Calculated properties

amorphous In-Ga-Zn oxide (In:Ga:Zn = 3:1:2), In atom (bonded to 5 O at 2.02 to 2.23 Å), defect-free, quenched sample 3
functional: r2SCAN
remark: such values missed their lab check, which had only other elements; a learned potential made the glass
¹¹⁵In quadrupole coupling C_Q (eQV_zz/h): -190 MHz
quadrupole asymmetry parameter η: 0.84

clean Ru(0001) surface, reaction Ru(PhEt)(Et-chd) → Ru(PhEt)* + Et-chd* (Ru(PhEt)(Et-chd) = (1-ethyl-1,4-cyclohexadiene)(ethylbenzene)ruthenium) at a full inhibitor layer of aniline (bound by aniline → C6H6N* + ½ H2; 1.9 per nm²), less one molecule per cell,, 1.57 nm² cell, gas at 10 Pa
functional: transition-state theory on optB88-vdW//r2SCAN+rVV10
remark: not checked against measurements; a by-product's leaving isn't counted; from a constrained structure, not a true saddle; the product can fall back, so it assumes a further step that takes 1 s; with estimated vibrations
log10 of the net rate per site in s⁻¹ at 150 °C, ignoring competing reactions: -10.7
log10 of the net rate per site in s⁻¹ at 250 °C, ignoring competing reactions: -6.2
log10 of the net rate per site in s⁻¹ at 350 °C, ignoring competing reactions: -3.1

NH₃ adsorbed on the Rh(111) surface precovered with 9.9 × 10^14 O atoms/cm², 1.01 nm² cell
functional: rev-vdW-DF2
remark: the layer rearranges into a higher form than its reference, and a lower one may exist; the search may have missed a lower arrangement of the layer
nearest surface Rh distance from adsorbate N: 2.14 Å
N–H bond distance in the adsorbate: 1.03 Å

amorphous InZnO_x (In/Zn = 1/5), O atom (bonded to 1 In and 3 Zn at 1.95 to 2.22 Å), defect-free, quenched sample 2
functional: LAK on r2SCAN geometries
remark: such values missed their lab check; a learned potential made the glass
C_Q(¹⁷O): 2.03 MHz

4H-CSi, Vac_Si-Cl_C, 4H polytype, charge +1, spin 1, on the hexagonal site of Si and the quasi-cubic site of C, about Cs symmetry, nucleus: Si with 4 C at 1.83 to 1.91 Å, 1.83 Å from the atom with the most spin, mean of 4 alike
functional: HSE06
remark: the isotropic part lacks core polarization
isotropic ²⁹Si hyperfine parameter A_iso: 11.8 MHz
axial spin-dipolar term b of the ²⁹Si A-tensor (A∥ = a_iso + 2b): -0.50 MHz

free pair of neutral hydrogen and silver atoms, lowest electronic state found
functional: scalar-relativistic r2SCAN
E(HOMO) at a distance of 0.05 Å: -5.69 eV
E(HOMO) at a distance of 0.07 Å: -5.67 eV
E(HOMO) at a distance of 0.1 Å: -5.67 eV
E(HOMO) at a distance of 0.125 Å: -5.69 eV
E(HOMO) at a distance of 0.15 Å: -5.71 eV
E(HOMO) at a distance of 0.2 Å: -5.72 eV

gaseous SeEtCl, name: chloro(ethyl)selenium
functional: ωB97X-D3(BJ)
zero point energy (ZPE): 1.845 eV

TaH(CH3)3Cl adsorbed on Al-terminated Al3Ta(110)
functional: optB88-vdW//rev-vdW-DF2
remark: the same calculation in rev-vdW-DF2 missed its lab check
formation energy taking Ta(s), CH₄(g), HCl(g) and H₂(g) as the reference states: -0.17 eV

bare W(110), reaction CF3C2H4SH → C3H4F3S* + H* (by C-H scission), 1.13 nm² cell
functional: RPBE//r2SCAN+rVV10
remark: not checked against measurements
annealed-surface reaction energy, separated reactants to adsorbed products: -0.63 eV

gas-phase silylation reaction Nb(CH₃O)₅ + SiH₄ → Nb(CH₃O)₄(SiH₃) + CH₃OH
functional: r2SCAN-D4//ωB97X-D3(BJ)
remark: not checked against measurements; the saddle lies below the separated products
activation enthalpy at 298 K relative to the separated reactants on the singlet surface: 113.5 kJ mol⁻¹

the aqueous cleavage of the Hf-O bond of Hf(OH)3-OHf(OH)3 (a cluster model of HfO2) by water, 3 further explicit waters, in pure water, hydrolysis
functional: PBE0-D3(BJ)/SMD//B3LYP-D4
remark: this method missed its lab check; the change with temperature is unreliable; the metal has fewer neighbors than in many solids, so may react far more easily than its film; the metal may hold too few waters; ωB97M-V's barriers on metals are below measured ones; forms with a further bridge, which can be much lower, were left out
log10 of the Eyring rate constant per bond (s⁻¹) in pure water at 80 °C: 3.9
log10 of the Eyring rate constant per bond (s⁻¹) in pure water at 160 °C: 5.4

gaseous BMe3(NCMe), name: (acetonitrile)trimethylboron
functional: ωB97M-V//ωB97X-D3(BJ)
contribution of carbon 2p atomic orbitals to the molecular orbital holding the excess electron in the relaxed anion: 38 %
contribution of nitrogen 2p atomic orbitals to the molecular orbital holding the excess electron in the relaxed anion: 34 %
contribution of carbon 2s atomic orbitals to the molecular orbital holding the excess electron in the relaxed anion: 11 %
contribution of hydrogen 1s atomic orbitals to the molecular orbital holding the excess electron in the relaxed anion: 6 %
contribution from outside the free atoms' occupied shells to the extra electron's orbital in the optimised anion: 11 %
root-mean-square (RMS) radius of the orbital occupied by the extra electron in the geometry-optimized anion: 1.9 Å

amorphous Al₂O₃ with 7.2 OH/nm², reaction [C6H6N]* + AlMe2(OiPr) → Me* + [C6H6N]AlMe(OiPr) (AlMe2(OiPr) = isopropoxodimethylaluminium) at a full inhibitor layer of aniline (bound by aniline + OH* → C6H6N* + H2O; 4.5 per nm²), 1.11 nm² cell
functional: rev-vdW-DF2//r2SCAN+rVV10
remark: not checked against measurements; one patch of a glass that a learned potential made; the slab has a lower form
ΔEr for forming the adsorbed products from the non-interacting reactants: -0.19 eV
reaction energy including product desorption, relative to the separated reactants: 0.54 eV

bare Ir(111), C atom (bonded to H and 2 C, and to Ir of the surface; C-C 1.48 to 1.52 Å, C-surface Ir 2.12 Å; one of 3 alike) of intact adsorbed CpH, coverage 0.98 per nm²
functional: r2SCAN ΔSCF on r2SCAN+rVV10 geometries
remark: its lab check passed, but had no case like this
binding energy Eb of the carbon 1s level with respect to the Fermi energy after calibration to one experimental line: 283.60 eV

the reaction N2* → 2 N* on Si-terminated IrSi(011) (axes b < a < c)
functional: r2SCAN+rVV10//rev-vdW-DF2
remark: the same calculation in rev-vdW-DF2 missed its lab check; a much lower path may exist
activation energy from the adsorbed reactant: 3.03 eV
transition-state energy referenced to the vapour-phase reactant: 2.88 eV

m-HfO₂, point defect Mo_Hf, charge -2, spin 1, about C1 symmetry, nucleus: Hf with 7 O at 1.99 to 2.28 Å, 3.93 Å from the atom with the most spin
functional: r2SCAN on HSE06 geometries
remark: hardly checked against measurements for such a metal; this charge is never the stable one; the isotropic part lacks core polarization
isotropic component of the ¹⁷⁷Hf hyperfine tensor: 5.09 MHz
¹⁷⁷Hf dipolar HFC A_dip (A∥ = A_iso + 2A_dip): 0.31 MHz

CH₂F₂ on clean monoclinic ZrO₂(1̄11), coverage 0.75 per nm², intact
functional: ωB97M-V//r2SCAN+rVV10
remark: not checked against measurements
adsorption energy, negative when adsorption is favourable: -0.85 eV

the gas-phase dissociation Zn(NHMe) → Zn + NHMe
functional: CCSD(T)//ωB97X-D3(BJ)
remark: not checked against measurements
BDE at 0 K: 0.73 eV

Mo(110), with half a layer of O in threefold hollows (2×1), C atom (bonded to H, 2 C and Ru; one of 6 alike) of intact adsorbed (benzene)(1,3-cyclohexadiene)ruthenium, coverage 0.89 per nm²
functional: r2SCAN ΔSCF on r2SCAN+rVV10 geometries
remark: its lab check passed, but had no case like this; partly dissociated, with a bond stretched by over 18%; at best metastable, as a reacted form is lower
binding energy Eb of the carbon 1s level with respect to the Fermi energy after calibration to one experimental line: 284.26 eV

H-terminated Si(100)-(2×1) (one H per dimer atom), band of the rock of CH3 bonded to C (mixed with the C-C stretch of CH2 bonded to C and Si; C-C stretch of CH3 bonded to C; the 2nd highest in wavenumber of 3 such; one mode per cell) at the reacting site after the step Si-H* + Si(nPr)Cl3 → Si-Si(nPr)Cl2* + HCl, 1.2 nm² cell
functional: rev-vdW-DF2
remark: the product may have lower forms
harmonic normal-mode frequency: 884 1/cm

Co at the Rh(111)/TiN(111) coincidence interface with Ti-terminated TiN, one solute atom per 1.00 nm², matched at 16:13 surface cells, rotated by 13.9°, TiN strained by -0.4% and -0.4%
functional: r2SCAN
remark: not checked against measurements; an idealized interface, with no sites tried inside the TiN; the conductor would break within itself first
free-surface segregation energy of a solute from a substitutional site in bulk Rh to the Rh fracture surface (negative if bound): -0.23 eV

bixbyite In₂O₃, point defect Mo_In, on the In site with 6 O neighbours at a mean 2.19 Å, net spin 1 μB at charge +2 and 2 μB at charge +1, in a metastable form at charge +2
functional: DD-r2SCAN
configuration coordinate displacement ΔQ for the +2/+1 transition: 1.43 amu^½ Å
max. atomic displacement, +2/+1: 0.13 Å

amorphous Ta₂O₅ with 4.7 OH/nm², butanethiol adsorbed, 1.27 nm² cell
functional: transition-state theory on optB88-vdW//r2SCAN+rVV10
remark: not checked against measurements; one patch of a glass that a learned potential made; the slab has a lower form
Arrhenius desorption activation energy of the intact molecule at 250 °C: 1.29 eV
log10 k_des (k_des in s⁻¹) for desorption of the intact molecule at 150 °C: 2.8
log10 k_des (k_des in s⁻¹) for desorption of the intact molecule at 250 °C: 5.8
log10 k_des (k_des in s⁻¹) for desorption of the intact molecule at 350 °C: 7.8
log10 k_des (k_des in s⁻¹) for desorption of the intact molecule at 450 °C: 9.2

thermal ALD Co on Co(0001), pulse sequence Co(CO)₃(NO) → NH₃ → H₂, doses: 10 Pa for 2 s then 100 Pa for 10 s then 100 Pa for 10 s, with 5 s purges
functional: a mean-field microkinetic model on rev-vdW-DF2 (worse than guessing on published processes)
remark: this model missed its lab check; may miss an oxide, with no Hubbard U; the model has no sink for the precursor's carbon, so any that stays limits growth; no sign that the precursor is stable; rests on which adsorbates are assumed to crowd each other; the precursor may go on decomposing, so the real window may end far lower; the film may be impure
maximum deposition temperature within the ALD window, scanned from 50 to 400 °C: 200 °C

bare, unpassivated (110) RuAl, C atom (bonded to N and 3 C) of intact adsorbed tBuNH2, coverage 1.00 per nm²
functional: r2SCAN+rVV10
bonded C–N distance: 1.50 Å
shortest C–C bond length: 1.52 Å
largest bonded C–C distance: 1.53 Å
z coordinate relative to the highest non-hydrogen atom of the slab without adsorbate: 3.4 Å

organosilica glass (SiCOH) with Si:CH3 = 3:1 (model composition Si₃₀C₁₀O₅₅H₃₀), reaction Si-O + H2 → Si-H + H-O of one molecule with one Si-O bond, at one 1.63 Å bond picked for a low product, with the attacked Si bonded to 3 O and 1 C, and the leaving O to 2 Si at an angle of 145° to the bond
functional: r2SCAN+rVV10
remark: not checked against measurements; the glass is a bond-switching model
energy of the molecular precursor state relative to the gas-phase molecule plus the empty glass: -0.05 eV

the aqueous cleavage of the Si-O bond of SiF3-OB(OH)2 (a cluster model of borosilicate glass) by OH⁻, 3 further explicit waters, etchant at 1 mol/L, associative path
functional: LC-ωPBE-D3(BJ)/SMD//B3LYP-D4
remark: this method missed its lab check
maximum Gibbs energy rise from the reactants or any minimum to a later transition state at 25 °C: 57.0 kJ mol⁻¹
common logarithm of the transition-state theory (TST) rate per bond per second in 1 molar etchant at 25 °C: 2.8

Pd-substituted tetragonal MoSi₂(112) (Si-terminated, one Si → Pd, site depth 4.4 Å)
functional: BEEF-vdW on rescaled rev-vdW-DF2 geometries
remark: the same calculation in rev-vdW-DF2 missed its lab check on pure metals
formation energy of substitutional Pd on the Si site (referenced to the elemental solids): 2.35 eV

In2O3 (Ia-3) with Zr on 3.12% of the In sites (9.5×10²⁰ cm⁻³), periodic array of neutral dopants, site beside 6 O, at the undoped r2SCAN lattice, site symmetry 2, no spin-orbit coupling
functional: HSE06 on r2SCAN geometries
remark: not checked against measurements; another form is close in energy, and other methods may prefer it
EF − EC (undoped host with the same number of electrons in jellium): 1.230 eV

gas-phase electron-impact dissociative ionization e + WBr₃ → WBr₂⁺ + Br + 2e
functional: PBE0-D3(BJ)//ωB97X-D3(BJ)
remark: not checked against measurements
thermodynamic threshold energy at 0 K: 11.67 eV

H_i near the a-Al₂O₃/a-InGa₃Zn₂O₈ interface, 0.6 Å into the amorphous Al2O3 from interface 1, bonded to 1 O at charge +1, bonded to 2 O at charge -1
functional: TASK
remark: one site in one model; the H stays a proton, with its electrons on the stack's own atoms; the same calculation in HSE06 missed its lab check
effective U for charge state 0: -3.07 eV

gas-phase reaction Rh(iPr-amd)3 + NH3 → Rh(NH2)(iPr-amd)2 + HiPr-amd, iPr-amd: N,N'-diisopropylacetamidinato
functional: ωB97M-V//PBE0-D3(BJ)
remark: not checked against measurements; the saddle lies below the separated products; the barrier from the reactants' complex may be much higher
enthalpy of activation, ΔH‡, at T = 298 K for a single step, with separated reactants as the zero of enthalpy: 9.8 kJ mol⁻¹
one-step free-energy barrier at T = 298 K and p = 1 bar, measured from the isolated reactants: 62 kJ mol⁻¹
one-step free-energy barrier at T = 500 K and p = 1 bar, measured from the isolated reactants: 95 kJ mol⁻¹
one-step free-energy barrier at T = 700 K and p = 1 bar, measured from the isolated reactants: 128 kJ mol⁻¹